[LAK + Landauer transport] the bcc W(110) / D022 Al3Ti(112) junction, listed from the bottom up, matched at 12:3 surface cells, strained by up to 1.1%, close-packed rows parallel (remark: the same calculation in r2SCAN missed its lab check on sharp joins of pure metals; an idealized interface): ASR (area-specific resistance) = 2.65 fΩ m², mean reflection coefficient for electrons arriving from the bottom W layer = 67.9 %, mean electron reflection probability for incidence from the upper Al3Ti = 55.1 %, specific Landauer conductance (per unit area) = 0.2319 ×10¹⁵ S/m²
[PBEsol + Landauer transport] the fcc Ir(111) / D513 Ni2Al3(11-20) junction, listed from the bottom up, matched at 11:2 surface cells, strained by up to 2.6%, each crystal's close-packed rows turned from the last one's by 2° (remark: the same calculation in r2SCAN missed its lab check on sharp joins of pure metals; an idealized interface): ASR (area-specific resistance) = 1.41 fΩ m², mean reflection coefficient for electrons arriving from the bottom Ir layer = 79.7 %, mean electron reflection probability for incidence from the upper Ni2Al3 = 32.1 %, specific Landauer conductance (per unit area) = 0.3954 ×10¹⁵ S/m²
[PBEsol + spin-orbit coupling + Landauer transport] Σ11 (113)[1-10] symmetric tilt grain boundary in CsCl-type IrAl (remark: the same calculation in r2SCAN missed its lab check on pure metals' clean boundaries): ASR (area-specific resistance) = 7.36 fΩ m², mean probability of electron backscattering at the interface = 69.6 %, specific Landauer conductance (per unit area) = 0.09455 ×10¹⁵ S/m²
[r2SCAN + Landauer transport] fcc Rh(111) / 4 atomic planes of fcc Ir(111) / fcc Rh(111) junction, bottom electrode first and aligned with the top one, up to 0.8% strain, close-packed rows parallel (remark: this method missed its lab check on sharp joins of pure metals; an idealized interface; it has moments that may be an artifact; a lower structure may exist): ASR (area-specific resistance) = 0.0844 fΩ m², mean probability of electron backscattering at the interface = 15.7 %, specific Landauer conductance (per unit area) = 1.856 ×10¹⁵ S/m²
[r2SCAN + Landauer transport] Ag (fcc) GB Σ9 (771)/(-5-57) (asymmetric tilt about [1-10]) (remark: this method missed its lab check; a lower structure may exist): ASR (area-specific resistance) = 0.208 fΩ m², ⟨R⟩ for electrons impinging from the (771) grain = 17.4 %, ⟨R⟩ for electrons impinging from the (-5-57) grain = 13.7 %, specific Landauer conductance (per unit area) = 0.7470 ×10¹⁵ S/m²
[PBEsol + Landauer transport] CsCl-type NiAl(110) / C (12.1 atoms/nm²) / CsCl-type NiAl(110) stack, written bottom/top, parallel close-packed rows (remark: the same calculation in r2SCAN missed its lab check on sharp joins of pure metals; an idealized interface): ASR (area-specific resistance) = 1.33 fΩ m², mean probability of electron backscattering at the interface = 57.8 %, specific Landauer conductance (per unit area) = 0.4354 ×10¹⁵ S/m²
[PBEsol + Landauer transport] metal-to-metal interface of fcc Cu(111) with an interfacial C dose of 7.5 × 10¹⁴ at/cm², listed from the bottom up, close-packed rows parallel, the two leads twinned (remark: the same calculation in r2SCAN missed its lab check on sharp joins of pure metals; an idealized interface; a lower structure may exist): ASR (area-specific resistance) = 0.557 fΩ m², mean probability of electron backscattering at the interface = 38.3 %, specific Landauer conductance (per unit area) = 0.6878 ×10¹⁵ S/m²
[r2SCAN + Landauer transport] L12 Al3Sc(111) / C11b WSi2(110) junction, layers listed bottom to top, 4:7 commensurate supercell, up to 2% strain, close-packed directions misaligned by 10° between successive crystals (remark: this method missed its lab check on sharp joins of pure metals; an idealized interface; sensitive to the cell, as the crystal has few channels): ASR (area-specific resistance) = 7.54 fΩ m², mean electron reflection coefficient for incidence from the bottom Al3Sc layer = 84.8 %, mean electron reflection probability for incidence from the upper WSi2 = 38.2 %, specific Landauer conductance (per unit area) = 0.08153 ×10¹⁵ S/m²